Computed values

1. FeCo2 [R3m], neutral Fe vacancy (6-fold site), 24-atom cell, Fe-rich: GAM (remark: doubtful: it includes the strain energy of another functional's geometry) defect formation energy -0.30 eV
2. MnPdP [P31m, No. 157], neutral antisite P on the Mn sublattice, 27-atom host supercell, chemical potentials taken from the elemental phases: SCAN+rVV10 (remark: doubtful: it includes the strain energy of another functional's geometry) defect formation energy 2.52 eV
3. Pt7Ag [Fm-3m, No. 225], neutral antisite Pt on the Ag sublattice, 32-atom cell, Ag-rich growth conditions: GGA-PBEsol defect formation energy 0.33 eV
4. Pt2BiSb [P-6m2, No. 187], neutral missing Bi atom, 32-atom host supercell, chemical potentials taken from the elemental phases: rMS-RPBEl (remark: doubtful: it includes the strain energy of another functional's geometry) defect formation energy 2.10 eV